First-principles data

HSE gives tetragonal MoPtNi2 (I-4m2, tetragonal) an electronic density of states near the Fermi level (within about 0.2 eV) of 0.561 states/eV per atom and a ⟨vF⟩ of 4.120 10⁵ m/s.